## Mg₆Be₆PbSn₁₁P₂₄ (C2)
r2SCANh results
calculated band gap with SOC: 1.60 eV
density: 3.82 g/cm³
formation energy with respect to competing phases: 46 meV atom⁻¹

## AgAl3As2S2 (P-4m2)
DFT-r2SCAN results
volume per atom: 22.1 Å^3/atom

## 4Hc-TaSe₂
rev-vdW-DF2 results
density: 8.58 g/cm³
formation energy with respect to competing phases: -56 meV atom⁻¹
density of states at the Fermi level: 0.87 per eV per atom
experiment: TaSe2 (2H, P63/mmc): density 8.66 g/cm³

## BeNiF6 (R-3)
HSEsol results
magnetic moment: 0.00 μB per atom

## Ti₂ZnN (Cmcm), (010) surface plane
DFT-r2SCAN results
surface energy γ: 1.76 J/m2

## Ni3CoTe8 (P-3m1)
DFT-r2SCAN results
incompressibility: 40 GPa

## Ca₁₀(AsO₄)₆(O₂) (P3̄), (011̄1) surface plane
DFT-r2SCAN results
remark: may be polar
surface energy γ: 0.88 J/m2

## PdThS₃ (Pnma)
DFT-HSE06 results
calculated bandgap energy: 1.43 eV

## Be₃CdPo₄ (I4̄2m)
DFT-r2SCAN results
elastic shear modulus: 25 GPa
Young's modulus: 64 GPa

## Ba₂₁OSe₆S₈F₁₂ (P3̄1m), (21̄1̄4) surface plane
the study of adsorption in HSE06+D4 (starting from r2SCAN's structures) results
remark: at this coverage
ΔE_H* (HSE06+D4): 0.02 eV

## Ruddlesden-Popper Sr₃Hf₂O₇ (Cmc2₁)
DFT-r2SCAN results
volume per atom: 14.6 Å^3/atom

## Sc₃Rh₂Pt₇ (P4/mmm), B at an interstitial site
DFT-r2SCAN results
B binding energy (one added atom): 1.78 eV
partial atomic volume of a single added B atom: 8.8 Å³
B-induced change in net cell magnetic moment (one atom added): 0.00 μ_B

## Zr3N4 (Fd-3m)
DD-r2SCANH with spin-orbit coupling results
bandgap difference (lowest direct − fundamental, DD-r2SCANH): 0.18 eV

## MnTi₃O₈ (P2/m)
r2SCAN+U results
Wulff shape elongation: 1.65
flatness of the equilibrium crystal shape: 1.06
surface area fraction of the dominant form on the equilibrium crystal shape: 30 %
⟨γ⟩_Wulff: 1.06 J/m2
energy of formation for a particle 5 nanometres in size: -2.832 eV/atom
sphericity of the Wulff shape: 0.87

## Zr₇PtB₈N₂ (P6̄m2)
DFT-r2SCAN results
volume per atom: 11.7 Å^3/atom

## Zr₈N₉ (P3̄m1)
DFT-r2SCAN results
formation energy: -1.83 eV/atom